Calculated properties

With r2SCAN+SOC, we obtain for a substitutional palladium impurity at the rhodium site (PdRh) (site 2 of 3) in AgRh4La2As3 in C222 (site fraction 1/12) a density of states within about 0.4 eV of the Fermi level of 0.545 states/eV per atom.
With DFT-r2SCAN, we obtain for Al5InSrBa4 in P-6m2 a density of states within about 0.4 eV of the Fermi level of 0.624 states/eV per atom.
Calculations on PtBa6As2 in C2/m with PET-MAD-S 1.6 (machine-learned potential) yield a lowest optical phonon at the zone centre (negative if imaginary) of 32.93 cm⁻¹.
With HISS, we obtain for a (101) slab of W4VNb5 in P4/mmm (6.3-Å-thick slab) a work function of 3.75 eV.
With DFT-r2SCAN, we obtain for a neutral manganese-on-rhodium antisite (MnRh) (8-fold site) in Rh3MnMg2 in P4/mmm (supercell size: 24 atoms, reference: pure elements) a formation energy of 0.71 eV.
Calculations on a substitutional strontium impurity at the magnesium site (SrMg) (3-fold site) in hexagonal magnesium boron nitride (site fraction 1/24) with DFT-r2SCAN yield a lattice constant a of 3.594 Å, a lattice constant c of 15.97 Å, a mean distance from the doped site to its 3 nearest neighbours of 2.299 Å and a change in volume per atom of 3.174 %.
Calculations on a (11-20) slab of SnCdPbS3 in P3m1 (6.0-Å-thick slab) with DFT-r2SCAN yield a surface energy of 0.40 J/m².
Calculations on Al3Rh in Pnma with PET-OMat-S (machine-learned potential) yield a bulk modulus of 124 GPa.